Computed values

- Cd2 Hg1 Te4 Zn1 (space group No. 160): DFT (PBEsol) ΔH_f -0.3 eV per atom
- Hf1 P4 Sr2 Zr1 (space group No. 10): MACE-MPA-0 (machine-learned potential) ΔH_f -1.2 eV per atom
- HgTlInSnBr4 (space group Cm): DFT (PBEsol) ΔH_f -0.7 eV per atom
- S3 Se1 Zr2 (space group No. 6): vdW-DF-cx ΔH_f -1.7 eV per atom
- Ca1 Cu2 Se4 Si1 (space group No. 121): HSE06 hybrid DFT ΔH_f -0.8 eV per atom
- BiInF4 (space group C2/c): r2SCAN meta-GGA ΔH_f -2.3 eV per atom
- Au1 Cl3 K4 (space group No. 221): HSE06 hybrid DFT ΔH_f -1.6 eV per atom
- Cu4 Nb1 Zn1 (space group No. 216): r2SCAN meta-GGA ΔH_f 0.1 eV per atom
- As1 O8 V1 Y2 (space group No. 119): r2SCAN+D3(BJ)-ATM (remark: doubtful: it includes the strain energy of another functional's geometry) ΔH_f -3.0 eV per atom
- Al2 N1 P1 (space group No. 156): DFT-LDA ΔH_f -0.8 eV per atom
- Ga4Al3P7 (space group R3m): DFT-LDA (remark: doubtful: it includes the strain energy of another functional's geometry) ΔH_f -0.5 eV per atom
- Al1 Er2 La1 (space group No. 123): MACE-MPA-0 (machine-learned potential) ΔH_f -0.2 eV per atom